Calculated properties

Compound; Space group; Case; Theory; Remark; Result
non-crystalline In-Zn oxide of metal composition In:Zn = 5:1; -; "H atom (neighbours Zn at 1.77 Å (which has 3 O), Zn at 1.95 Å (3 O), In at 1.97 Å (5 O); nearest O at 2.88 and 2.92 Å) at an O vacancy holding one H (charge +1; as H on metal; the missing O was bonded to 1 In and 2 Zn; nearest metals Zn at 1.8 Å, Zn at 1.9 Å, In at 2.0 Å, In at 3.2 Å and In at 3.7 Å)"; r²SCAN; "such values missed their lab check, which had only other elements; a learned potential made the glass"; "C_Q(²H) -0.039 MHz; quadrupolar asymmetry 0.53"
O vacancy near the HfO2/SiO2/Si0.75Ge0.25(001) interface (Si0.75Ge0.25 strained to Si); -; 2.5 Å into the amorphous SiO2 from interface 1, the upper (001) face of Si0.75Ge0.25 against SiO2, at a site bonded to 2 Si; HSE06; "one site in one model; one charge is only metastable; this method missed its lab check; includes rebonding"; configuration coordinate displacement ΔQ for the +2/+1 transition 7.9 amu^½ Å
InAs (F-43m) with Sb on 3.12% of the As sites (5.6×10²⁰ cm⁻³); -; periodic array of neutral dopants, at the undoped r2SCAN+rVV10 lattice, no spin-orbit coupling; HSE06 on r2SCAN geometries; not checked against measurements; "free-carrier-to-dopant ratio n_free/N_dop (carriers in host bands) 0.00; computed undoped host band gap 0.381 eV; computed energy gap between the highest occupied and lowest unoccupied bands of the doped cell on the k-point mesh 0.391 eV"
isolated In adatom at a close-packed step edge of Au(100); -; -; r2SCAN+rVV10; -; adatom energy at the step bottom relative to the terrace -0.123 eV
the second intermediate in the aqueous cleavage of the Sn-O bond of Sn(OH)3-OSn(OH)3 (a cluster model of SnO2) by H3PO4; -; "2 further explicit waters, etchant at 1 mol/L, a path on which the metal first binds the new group; at this point: with the bond whole and a new group other than water on the metal"; B3LYP-D4/C-PCM; -; internuclear distance of the scissile Sn–O bond to the leaving group 2.167 Å
glassy Na2Si2O5; -; reaction Na-O + HF → Na-F + H-O of one molecule with one Na-O bond, at one 2.55 Å bond picked for a low transition state, with the attacked Na bonded to 5 O, and the leaving O to 1 Si and 3 Na at angles of 84°, 89° and 161° to the bond; r2SCAN+rVV10; "a learned potential made the glass; other bonds change too; the molecule falls apart with no barrier; the attacked bond doesn't fully break"; zero-point energy correction to the reaction energy (relative to the free gas and the empty glass) 0.09 eV
AlH2(CH3) adsorbed on Al/Cu-terminated η2-CuAl (001) (b < c < a axis convention); -; -; rev-vdW-DF2; -; "smallest bond length between Al of the adsorbate and Cu of the surface 2.61 Å; minimum Al(ads)-Al(surf) bond distance 2.71 Å; smallest bond length between H of the adsorbate and Al of the surface 1.72 Å; adsorbate Al–C bond length 1.97 Å; adsorbate C–H bond length 1.10 Å; d_max(Al-H) within the adsorbate 1.77 Å"
alpha-Al2O3; R-3c; Zn on Al's site next to Zn on Al's site, charge -1, spin 1/2, about C1 symmetry, nucleus: O with 3 Al at 1.82 to 1.93 Å and 1 Zn at 1.92 Å, 3.91 Å from the atom with the most spin; HSE06; HSE06, which gave the structure, may spread the hole too far; PAW-sphere p spin population of the atom 0.039 electrons
Si(110) surface with every top-layer atom capped by a single H; -; recoil ejection of H from the surface, kick 50° from the outward normal at a random open azimuth to the H atom, which has 1 H-Si bond to the surface and is outermost, 1.25 nm² cell at 0 K; r²SCAN; -; "pre-kick H-Si surface-attachment bond length 1.49 Å; pre-recoil Bader charge QB of the H that receives the kick -0.61 e"
amorphous SiO2 (OH/Si = 1/6, modeled as Si36O75H6); -; reaction Si-OH + H2S → Si-SH + H2O of one molecule with one Si-OH bond, at one 1.61 Å bond picked for a low transition state, with the attacked Si bonded to 4 O, and the leaving O to 1 H and 1 Si at an angle of 119° to the bond, in the product; r2SCAN+rVV10; the glass is a bond-switching model; distance from the molecule-derived S to the attacked Si site 2.10 Å
surface step WO(C2H5)F3* + H* → WOF3* + C2H6* on the (110) face of tungsten; -; -; harmonic transition-state theory on rev-vdW-DF2; this method missed its lab check on barriers; "log10 of the forward reaction rate per site in s⁻¹ at unit coverages and 200 °C 0.9; log10 of the forward reaction rate per site in s⁻¹ at unit coverages and 300 °C 3.1; log10 of the forward reaction rate per site in s⁻¹ at unit coverages and 400 °C 4.7; log10 of the reverse reaction rate per site in s⁻¹ at unit coverages and 300 °C 0.1"
bulk diffusion of N in Ir; -; -; r²SCAN; this method missed its lab check; "energy of substitutional N above the most favourable N configuration there 0.93 eV; ΔE(N_i) relative to the most stable N state there 0.00 eV"
SiHI(ads) → SiI(ads) + H(ads) on Ti5Si3(0001) with mixed Si/Ti termination; -; -; harmonic transition-state theory on r2SCAN+rVV10//rev-vdW-DF2; "the same calculation in rev-vdW-DF2 missed its lab check on barriers; run without spin, with rev-vdW-DF2's change with spin added; the program warned about an electronic state"; "log10 kf(200 °C) in s⁻¹ 3.2; log10 kf(300 °C) in s⁻¹ 5.0; log10 kf(400 °C) in s⁻¹ 6.3; log10 of the reverse reaction rate per site in s⁻¹ at unit coverages and 300 °C -0.5"
product complex of the gas-phase protolysis Rh(hfac)(CO)2 + CH3CH(CH3)OH → Rh(CH3CH(CH3)O)(CO)2 + Hhfac; -; "singlet; Hhfac: hexafluoroacetylacetone (enol), hfac: hexafluoroacetylacetonate"; ωB97X-D3(BJ); -; "length of the Rh–O bond that is cleaved in the reaction 3.64 Å; Rh-O Mayer bond order (bond broken by the reaction) 0.00; length of the H–O bond that is cleaved in the reaction 3.58 Å; H-O Mayer bond order (bond broken by the reaction) 0.00; separation of the rhodium and oxygen atoms between which the reaction forms a bond 1.98 Å; rhodium-oxygen bond order from Mayer analysis for the bond that the reaction forms 0.51"
S/Nb(110) (single adatom); -; -; RPBE; the same calculation in r2SCAN+rVV10 missed its lab check on barriers; hopping diffusion barrier E_hop along the lowest-barrier direction 0.567 eV
C_i in the interfacial region of Si4O5N2 on Si(001); -; 0.7 Å into the Si from interface 2, bonded to 1 H + 3 Si at charge +2, bonded to 3 Si at charge -2, Fermi level at the VBM of Si, against graphite; HISS; "one site in one model; includes a wider rearrangement of the stack; its rebonding leaves an atom further out short of a bond; not checked against measurements"; formation energy of the -1 charge state 3.72 eV